DFT results

Within SCAN, BeS2 [Cccm] (+4.5% (001) biaxial strain) is found to have a volume of 22 Å³/atom.

Within PET-MAD-S 1.6 (machine-learned potential), NbTaMo2 [Fm-3m] (remark: without LO-TO splitting) is found to have a top optical phonon of 204 cm-1.